DFT results

* a-GaZnO (Ga:Zn = 2:1), Ga atom (bonded to 4 O; 3.17 Å from the defect) at interstitial H (charge -1; as a hydroxyl; nearest metals Ga at 2.5 Å, Zn at 2.5 Å, Zn at 2.5 Å, Ga at 3.0 Å and Ga at 3.0 Å): r²SCAN (remark: not checked against measurements; a learned potential made the glass; metals trap two of the electrons; includes a lasting rearrangement of the glass; without the cell's charged background, about 0.2 eV higher per unit of positive charge; with the core hole its sign may differ) initial-state Ga 1s binding-energy shift (relative to its element's mean in the defect-free film) 0.40 eV, initial-state Ga 1s binding-energy shift (relative to the same atom without the defect) 0.06 eV
* amorphous Ga2O3, Ga atom (neighbours O at 1.86, 1.89, 1.93, 2.00 and 2.01 Å; nearest metal Ga at 2.76 Å; 3.6 Å from the defect) at an O vacancy (charge +2; the missing O was bonded to 3 Ga; nearest metals Ga at 1.6 Å, Ga at 2.0 Å, Ga at 2.1 Å, Ga at 3.6 Å and Ga at 3.6 Å): r²SCAN (remark: not checked against measurements; a learned potential made the glass; includes a lasting rearrangement of the glass; without the cell's charged background, about 0.2 eV higher per unit of positive charge; with the core hole its sign may differ) initial-state Ga 1s binding-energy shift (relative to its element's mean in the defect-free film) 0.12 eV, initial-state Ga 1s binding-energy shift (relative to the same atom without the defect) 0.38 eV